DFT results

NaBa2La2Zn12 (space group I4/mmm); r2SCAN+rVV10; mean surface energy of the equilibrium shape 0.60 J/m²; share of the equilibrium shape on its main form of face 56 %; flatness of the equilibrium shape 2.79; elongation of the equilibrium shape 1; sphericity of the equilibrium shape 0.78; formation energy of a 5 nm particle -0.146 eV per atom
Ca3RuO (space group Pm-3m), (310) surface; r2SCAN; surface energy 0.9 J/m2
yttrium bismuth oxide (Y3Bi5O12) (space group Fmm2, No. 42); r2SCAN; energy of formation -2.2 eV/atom
titanium niobium carbide (TiNb5C4) (space group C2/m, No. 12); r2SCAN; bulk modulus 235 GPa
tetragonal LaVO4 (space group I41/amd); r2SCAN; calculated least direct gap 3.47 eV
PaPd6Sn (space group Fm-3m); r2SCAN; calculated band gap 0.0 eV
hafnium mercury nitride (Hf5Hg3N3) (space group P63mc, No. 186); r2SCAN; volume 16 Å³/atom
RbBa2Pt8 intermetallic (space group R3m, No. 160); r2SCAN; net moment 0.0 μB/atom